Simulation summary

We ran transition-state theory on RPBE//r2SCAN+rVV10 on the reaction OH* + AcOH → OAc* + H2O (surface group's replacement) on low-cristobalite SiO2(101) carrying 4.9 single (Q³) SiOH groups per 100 Å² (periodic cell with a 1.63 nm² cross section) (remark: not checked against measurements) and found that its log10 of the pseudo-first-order rate constant (s⁻¹) for reaction of a free site with the gas at 1 Torr and 100 °C is -16.5, its log10 of the pseudo-first-order rate constant (s⁻¹) for reaction of a free site with the gas at 1 Torr and 200 °C is -13.0, its log10 of the pseudo-first-order rate constant (s⁻¹) for reaction of a free site with the gas at 1 Torr and 300 °C is -10.6, its log10 of the pseudo-first-order rate constant (s⁻¹) for reaction of a free site with the gas at 1 Torr and 400 °C is -9.0, its log10 surface reaction rate constant (s⁻¹, from the adsorbed state, 100 °C) is -7.7 and its log10 surface reaction rate constant (s⁻¹, from the adsorbed state, 200 °C) is -3.5.